{"compound": "In₂Ta₃Cl₉", "space_group": "C2/m, monoclinic", "method": "r2SCAN+rVV10 and r2SCAN", "ν of the strongest IR band [cm⁻¹]": 214, "maximum IR mode intensity [km/mol]": 231, "total infrared intensity [km/mol]": 1918, "highest polar LO phonon frequency [cm⁻¹]": 330}